First-principles data

r2SCAN gives monoclinic CoAs2 (cobalt arsenide) in P2_1/c an energy to give off solid As of 0.42 eV per As atom and a mass that the first step gives off as As of 71.8 %.
r2SCAN gives FeAs2 in Pnnm an energy to give off solid As of 0.19 eV per As atom and a mass that the first step gives off as As of 36.4 %.
r2SCAN predicts that monoclinic RhAs2 (rhodium arsenide) in P2_1/c has an energy to give off solid As of 0.61 eV per As atom and a mass that the first step gives off as As of 44.5 %.